AuBi, (001) film, about 12 Å thick, with Cu for the outermost Au
functional: HSE
vacuum work function: 4.27 eV

tetragonal Al4Ir3Rh (#139), (100) face, 4.2 Å film
functional: GGA-PBEsol
vacuum work function: 5.02 eV

orthorhombic Mg5Rh6Si (#65), (010) face, 19.3 Å film
functional: r²SCAN
vacuum work function: 4.16 eV

monoclinic MoV10 (#12), (001) face, 11.2 Å film
functional: r2SCAN+SOC
vacuum work function: 3.90 eV

C40 chromium disilicide (#180), (0001) face, 6.3 Å film
functional: LDA
vacuum work function: 4.49 eV
measured: CrSi2 (P6222): work function = 3.7 eV

hexagonal Mo3NiRu2 (#187), (11-20) face, 5.4 Å film
functional: HSE
vacuum work function: 4.36 eV

tetragonal CuPd3Pt2 (#123), (110) face, 7.8 Å film
functional: HSEsol
vacuum work function: 5.41 eV

tetragonal ytterbium nickel borocarbide (#139), (100) face, 5.2 Å film
functional: HSE
vacuum work function: 3.84 eV

monoclinic In6NiRh5 (#10), (001) face, 6.8 Å film
functional: HSE
remark: doubtful: the k-mesh, or the interpolation on it, may be too coarse
vacuum work function: 4.66 eV

thulium, thin (001)-oriented layer, about 8 Å thick, with Zr for the outermost Tm
functional: HSE03
remark: doubtful
vacuum work function: 3.43 eV

CaPd4Ga2Al (R-3m), (10-10) surface, 3.7 Å film
functional: HSEsol
vacuum work function: 3.46 eV

tetragonal Mo2O6V (#136), (001) face, 12.5 Å film
functional: BEEF-vdW
remark: doubtful: the cell's symmetry or starting geometry may have kept it from a lower structure
vacuum work function: 4.79 eV

Al3Au2NiSc2Zr, thin (010)-oriented layer, about 12 Å thick ({10-10} on the underlying hexagonal axes), with Hg for the outermost Au
functional: HSE
vacuum work function: 3.78 eV

Ba6IrPt (R-3), (11-20) surface, 7.6 Å film
functional: r²SCAN
vacuum work function: 2.18 eV

SnBiSbTe4, Ge substituting for Bi in a sheet, 1 in 4
functional: HSE
remark: doubtful
vacuum work function: 5.21 eV

tetragonal Cu8In (#139), (110) face, 11.0 Å film
functional: rev-vdW-DF2
vacuum work function: 4.69 eV